Computed values

| Formula | Space group | System | Theory | Remark | Result |
|---|---|---|---|---|---|
| BaCaBiTaO6 | R3 | - | AM05 | - | one-third of the trace of the high-frequency dielectric tensor 5.309; n_∞ (orientational average) 2.304; birefringence n_∥ − n_⊥ relative to the optic axis -0.070 |
| Ga3AlP2As2 | Fmm2 | +3.6% shear deformation between [010] and [001] | PBEsol | doubtful | one-third of the trace of the high-frequency dielectric tensor 11.17; n_∞ (orientational average) 3.341 |
| CsRbTeSe | P3m1 | - | PBEsol | doubtful | one-third of the trace of the high-frequency dielectric tensor 4.173; n_∞ (orientational average) 2.043 |
| CsMg4PAs2 | P4/mmm | -2% biaxial strain in the (100) plane | PBEsol | doubtful | one-third of the trace of the high-frequency dielectric tensor 7.617; n_∞ (orientational average) 2.760 |